First-principles data

When trigonal CaBaAsP (space group P3m1) is calculated with GW (G₀W₀@HSE06), the calculated band-gap energy is 1.06 eV. We ran HISS on a (11-20) film of CdInPSe (about 8 Å thick (on the ordered crystal's own axes)) and found that its calculated band-gap energy is 2.47 eV. When a (11-20)-oriented rhombohedral CsIBr<sub>2</sub> surface (space group R-3m) (film 6.4 angstroms in thickness) is calculated with DFT-PBEsol, the calculated band-gap energy is 1.99 eV. We ran DFT (r2SCAN) on orthorhombic CuIr<sub>2</sub>La<sub>2</sub> (space group Immm) and found that its calculated band-gap energy is 0.00 eV.